Calculated properties

At the r2SCAN+rVV10 level, a neutral lanthanum monovacancy in Au2BiLa4Y (space group I4/mcm) (La-rich) shows a formation energy of 2.02 eV.

At the r2SCAN+U level, As2Fe2H2O8Zn (space group C2/m) shows a formation energy of -1.38 eV/atom.

At the r2SCAN+rVV10 level, GaLiS8Se2Zn8 (space group P2_1) shows a formation energy of -0.97 eV/atom.

According to r2SCAN+U (on a learned potential's structures, which DFT didn't relax again where its forces were small, with any size correction from that potential's own relaxations), CuNbO6W (space group R3) (ion: O, by: vacancy, directions: 3) (remark: here with no correction for the supercell's size) has a migration barrier for O by vacancies in all three directions of 0.54 eV.